DFT results

compound, space group, system, functional, remark, result
tetragonal UPS, "P4/nmm, no. 129", -, DFT-PBEsol, -, bulk modulus 116 GPa
In2GaBAs4, I-42m, -, hybrid DFT (HSE06), -, calculated band gap 0.7 eV
orthorhombic MgCdNi4Ga2, "Cmmm, no. 65", -, DFT (r2SCAN), -, formation energy -0.2 eV per atom
trigonal BeCdHgSe3, "P3m1, no. 156", -, mTASK, -, electron effective mass 0.14 electron masses
Cr2NiAu, P4/mmm, -, PBEsol+DMFT, "doubtful: the run may have ended in a false, metastable or unconverged electronic or spin state", largest lasting moment of a d shell in the paramagnet 2.892 μB; largest instantaneous moment of a d shell 3.338 μB
Ba4Ge2N4Br2ICl, P1, -, HSE06+BSE, -, binding energy of the lowest direct exciton 1.337 eV; refractive index at 589 nm with excitons 2.070
monoclinic InSH, "Pm, no. 6", "+2% uniaxial deformation along [001], cell otherwise fixed", rev-vdW-DF2, -, electron effective mass 0.30 electron masses
hexagonal NaPdSb, "P63/mmc, no. 194", -, DFT (r2SCAN), -, formation energy -0.4 eV per atom
ZrSnTe4, Cmc21, -, mBEEF, -, calculated smallest direct gap 0.432 eV
chalcopyrite magnesium silicon arsenide, -, "biaxial ε_∥ = -4.5%, (100) plane", DFT-PBEsol, -, onset of strong absorption (10 per μm) 2.082 eV; reflectance at 589 nm 39.19 %; refractive index at 589 nm 4.284; extinction coefficient at 589 nm 0.509; refractive index at 193 nm 1.330; extinction coefficient at 193 nm 2.484
trigonal Ir7RhNi2, "P3m1, no. 156", "ε_[0001] = +1.5%, uniaxial", DFT-PBEsol, "doubtful: the average over energy may be far from the value at the Fermi level itself, and can even change the other way", density of states within about 0.2 eV of the Fermi level 1.422 states/eV per atom
trigonal Cd2Zn4S5Te, "P3, no. 143", -, DFT (r2SCAN), -, volume 23 Å³ per atom